DFT results

| formula | space group | theory | result |
|---|---|---|---|
| tetragonal La2IrAl8 | #123 | DFT (r2SCAN) | formation energy -0.50 eV per atom |
| orthorhombic Zr3ZnC | #63 | DFT (r2SCAN) | states at the Fermi level 0.62 per eV per atom |
| monoclinic IrAgZn4 | #12 | DFT (r2SCAN) | interband ε2 (0.5 eV) 37; interband ε2 (0.75 eV) 42; interband ε2 (1 eV) 36; interband ε2 (1.25 eV) 25; interband ε2 (1.5 eV) 18; interband ε2 (2 eV) 12 |
| C12H10CdN2O8 | P2/c | r2SCAN+rVV10 | formation energy -0.45 eV per atom |
| YbCu4Ga8 | I4/mmm | DFT (r2SCAN) | interband ε2 (3 eV) 17; interband ε2 (5 eV) 6.5 |
| monoclinic CaYIrGe2 | #12 | hybrid DFT (HSE06) | calculated band gap 0.00 eV |
| monoclinic PdTeS | #12 | DFT (r2SCAN) | elastic constant (C46) 9.9 GPa |
| tetragonal ThNi2Sn2 | #129 | DFT (r2SCAN) | field gradient Vzz (Th) 10.4 ×10²¹ V/m²; field gradient's asymmetry (Th) 0.00; quadrupole coupling size (Th) 783 MHz; highest NQR line (Th) 235 MHz |
| monoclinic LuMnF7 | #11 | r2SCAN+U | hole mass (at 2° from c) 12 m_e; hole mass (along b) 13 m_e; hole mass (at 2° from the normal to the bc plane) 17 m_e |
| monoclinic Rb5Ce2F12 | #12 | r2SCAN+U | states at the Fermi level 0.57 per eV per atom |
| Ba2HIO6 | Cm | DFT (r2SCAN) | field gradient Vzz (Ba) 6.89 ×10²¹ V/m²; field gradient's asymmetry (Ba) 0.27; quadrupole coupling size (Ba) 39.3 MHz; highest NQR line (Ba) 19.9 MHz; field gradient Vzz (H) 3.94 ×10²¹ V/m²; field gradient's asymmetry (H) 0.03 |
| monoclinic K5Y2Si4O13F | #11 | DFT (r2SCAN) | hole mass (along b) 1.3 m_e; hole mass (along a) 32 m_e |
| tetragonal PdPtZn6 | #123 | DFT (r2SCAN) | permittivity at 633 nm (ε1) -12; permittivity at 633 nm (ε2) 8.0 |
| orthorhombic YRu2SiC | #63 | DFT (r2SCAN) | field gradient Vzz (Y) -1.12 ×10²¹ V/m²; field gradient's asymmetry (Y) 0.42; field gradient Vzz (Ru) -8.42 ×10²¹ V/m²; field gradient's asymmetry (Ru) 0.52; quadrupole coupling size (Ru) 93.7 MHz; highest NQR line (Ru) 26.8 MHz |
| tetragonal La2Pt4AgAl3 | #115 | DFT (r2SCAN) | mean Bader charge (La) 1.65 e; mean Bader charge (Pt) -2.06 e; mean Bader charge (Ag) -0.26 e; mean Bader charge (Al) 1.73 e |
| rhombohedral LaMg2Pd2Sn2 | #166 | DFT (r2SCAN) | formation energy -0.70 eV per atom |